When tin as a solute on the (0001) face of Ru (ruthenium) in P6<sub>3</sub>/mmc, hexagonal ((01-19) vicinal, no reconstruction, terraces averaging 10.5 Å in width separated by alternating A- and B-type steps, for the close-packed A-step with a square microfacet, coverage of one Sn per 8.1 Å of step) is calculated with RPBE on rescaled PBEsol geometries (remark: not checked against measurements), the step binding energy (most stable step site vs. most stable terrace site, positive if the step is favored) is 0.34 eV, the step energy change Δβ per unit length (Sn moved from terrace to step) is -41 meV/Å, the log10 of the step-to-terrace site occupancy ratio (most stable site of each, dilute Boltzmann estimate at 25 °C) is 5.7, the log10 of the step-to-terrace site occupancy ratio (most stable site of each, dilute Boltzmann estimate at 200 °C) is 3.6 and the log10 of the step-to-terrace site occupancy ratio (most stable site of each, dilute Boltzmann estimate at 400 °C) is 2.5.
When MoO2Cl2 adsorbed on a full inhibitor layer of phenol (bound by phenol → C6H5O* + H*; 1.7 per nm²) on amorphous Si3N4 with 4.3 NH2 and 4.3 NH per nm² (1.16 nm² cell) is calculated with transition-state theory on r²SCAN+rVV10 (remark: not checked against measurements; one patch of a glass that a learned potential made; the slab has a lower form; with estimated vibrations), the Arrhenius E<sub>des</sub> for intact molecular desorption at 400 °C is 1.36 eV, the log10 of the frequency factor for molecular desorption in s⁻¹ at 400 °C is 17.5, the log10 of the rate coefficient for molecular desorption in s⁻¹ at 250 °C is 4.3, the log10 of the rate coefficient for molecular desorption in s⁻¹ at 400 °C is 7.2 and the log10 of the rate coefficient for molecular desorption in s⁻¹ at 550 °C is 9.1.